Simulation summary

With harmonic transition-state theory on RPBE//rev-vdW-DF2, we obtain for the reaction CH2C(C)CCHCHC(C)CCHO* → CCHCHC(C)CCHO* + CH2CC* on Ru(0001) a decadic logarithm of the forward rate coefficient in s⁻¹ at 200 °C of 7.9, a decadic logarithm of the forward rate coefficient in s⁻¹ at 300 °C of 8.9, a decadic logarithm of the forward rate coefficient in s⁻¹ at 400 °C of 9.7 and a log10 of the reverse rate constant in s⁻¹ at 300 °C, per site at unit coverages of 4.2.

With harmonic transition-state theory on optB88-vdW//rev-vdW-DF2, we obtain for MoO₂F₂* + Zn* → MoO₂F* + ZnF* on Mo(110) (remark: the same calculation in rev-vdW-DF2 missed its lab check on barriers; the saddle is only one stage's, and another may be higher; a lower path, on which other bonds change too, may exist; the barrier may be too low, as DFT didn't follow the whole path; DFT didn't follow the whole path) a log10 of the site-normalized forward rate constant in s⁻¹ at unit coverages, 200 °C of 4.2, a log10 of the site-normalized forward rate constant in s⁻¹ at unit coverages, 300 °C of 5.9, a log10 of the site-normalized forward rate constant in s⁻¹ at unit coverages, 400 °C of 7.1 and a log10 of the reverse rate constant in s⁻¹ at 300 °C, per site at unit coverages of 5.3.